MoRu4Al3 (I4/mmm, #139), Cu dopant on a Ru site, site fraction 1/16 by DFT-HSE06 (remark: doubtful) → substitution energy 1.08 eV
TiNbGe2Si2 (C2), (100) surface, 6.4 Å film by DFT-PBEsol → work function φ 4.30 eV
La3ZnO (Imma, #74), neutral Zn monovacancy, 30-atom cell, chemical potentials of the pure elements by DFT (LDA) (remark: doubtful: it includes the strain energy of another functional's geometry) → formation energy E_f 1.87 eV
BaMgZnGa2 (I-4m2, #119) by DFT-r2SCAN → volume per atom 23.7 A^3/atom
PtS (platinum monosulfide) (P42/mmc, #131), Mg dopant on a Pt site, doped with 6.25% magnesium by DFT-PBEsol → computed maximum bandgap in the neighbourhood of the Fermi energy 0.421 eV, computed highest occupied to lowest unoccupied eigenvalue gap 0.421 eV [measured: undoped PtS (P42/mmc): optical gap = 0.8 eV (298 K)]
PtCu2 (I41/amd), (001) surface, 22.3 Å film by HSE12s (remark: doubtful: it includes the strain energy of another functional's geometry) → E_surf 1.64 J/m2
Ba2PbCaSe3S (P1, #1) by DFT-HSE06 → hole effective mass (harmonic mean over directions) 0.581 m_e
Ca2CoPt3Si4 (P-4m2), neutral Ca interstitial, 30-atom cell by DFT-r2SCAN → density of states N(E) averaged over approximately EF ± 0.4 eV 0.393 states/eV per atom, spin polarization near EF 2.17 %, maximum atom-resolved spin moment 0.903 Bohr magnetons
Bi5SbSe2Te7 (Cm, #8) by rVV10 → ΔHf -0.25 eV/atom
Rb2KOCl (Cmcm) by DFT-r2SCAN → hole effective mass (harmonic mean over directions) 3.793 m_e
Li2ZnGeSe4 (Pc), Ni substituting for Li (site 1 of 2), 1 in 8 by DFT-HSE06 → substitution energy 1.64 eV
Ti3Ni3Ge2Si (P-62m, #189), neutral Ge monovacancy, calculated in a cell of 27 atoms by DFT-r2SCAN → density of states N(E) averaged over approximately EF ± 0.4 eV 0.778 states/eV per atom